DFT results

[PBE] NbSi2Ti (Cmmm): unit-cell parameter a = 3.578 Å, unit-cell edge length b = 4.539 Å, unit-cell parameter c = 7.545 Å, mass density = 5.338 g/cm³, mean nearest-neighbor separation = 2.582 Å
[PBEsol] Al5BN6 (R3), -0.5% biaxial strain in the (0001) plane: unit-cell parameter a = 5.218 Å, unit-cell parameter c = 14.56 Å, mass density = 3.333 g/cm³, mean nearest-neighbor separation = 1.756 Å, shortest Al–neighbor distance in the first coordination shell = 1.824 Å, distance from Al to its farthest first-shell neighbor = 1.933 Å